Computed values

Task: estimate the PBE result for ordered Ga0.5Al0.5Sb [P-4m2] (+2% uniaxial strain along [110]).
Answer: calculated direct band gap 0.255 eV